* Fe7Co [Pmmm], neutral V_Co center, 32-atom simulation cell: r²SCAN mean outward displacement of first-shell atoms from the defect site -0.099 Å, largest displacement magnitude among host-lattice atoms 0.119 Å
* SrGa2B2O7 [Cmcm], neutral V_O center (site 1 of 4), 48-atom simulation cell: HSE06 mean outward displacement of first-shell atoms from the defect site -0.294 Å, largest displacement magnitude among host-lattice atoms 0.613 Å
* Ba2AlTe4 [P21/m], neutral V_Al center, 28-atom simulation cell: r²SCAN mean outward displacement of first-shell atoms from the defect site 0.007 Å, largest displacement magnitude among host-lattice atoms 0.344 Å
* Mo2RhNi [Pmmm], neutral Ni vacancy, 32-atom cell: r²SCAN mean outward displacement of first-shell atoms from the defect site -0.005 Å, largest displacement magnitude among host-lattice atoms 0.105 Å